(2×1)-reconstructed Si(100) surface with each dimer atom capped by a single Br, etch step (*Si)2(*SiBr)SiBr + H2O(g) → (*Si)2SiBr(OH) + *SiHBr (H2O breaking the Si-Si dimer bond), computational cell spanning 1.18 nm² in the surface plane by HSE06-D3(BJ)//r²SCAN+rVV10 (remark: its k-points omit Γ, so the gap may be too wide) => theoretical E_g of the thin slab before reaction, surface states included 1.93 eV, E_HOMO (slab, before reaction, vs. vacuum) -6.26 eV, position of the slab's lowest empty level prior to reaction, with the vacuum level set to zero -4.33 eV, theoretical thin-slab bandgap (transition state, surface states included) 1.88 eV, theoretical electronic gap of the thin slab model with surface-bound products, counting surface states 1.96 eV
(0001) surface of β-Si3N4 terminated by NH2 (6.0 nm⁻²) and NH (6.0 nm⁻²), etch step (*N)2(*NH)Zr(NH2) + HCl(g) → (*N)2(*NH)ZrCl + NH3(g) (HCl replacing NH2; Zr in place of the reacting Si atom; the site also has a dative bond to *NH), computational cell spanning 1.50 nm² in the surface plane by HSE06-D3(BJ)//r²SCAN+rVV10 (remark: the saddle covers only a later part of the step; the saddle may be that of another motion) => theoretical thin-slab bandgap (transition state, surface states included) 4.33 eV